DFT results

hexagonal SrAg₅ [P6/mmm], +1.5% (11-20) biaxial strain by DFT (r2SCAN) (remark: without LO-TO splitting) → highest zone-center phonon 186 cm-1
hexagonal YAu₅ [P-62m] by DFT (r2SCAN) (remark: doubtful: the average over energy may be far from the value at the Fermi level itself, and can even change the other way) → density of states within about 0.2 eV of the Fermi level 0.425 states/eV per atom
ZnSc₂O₄ spinel by rigid-ion Morse (force field) → lowest optical phonon at the zone centre (negative if imaginary) 177.5 cm⁻¹
cubic LiCaZrAu [F-43m] by DFT (r2SCAN) → volume 21.4 Å³/atom